Computed values

ZrO2 (zirconia) (Pca2_1, No. 29), argon interstitial (Ar_i)
functional: r²SCAN
remark: this charge state isn't settled
nearest-neighbour distance d_NN of Ar (neighbour: Zr), charge +4: 2.49 Å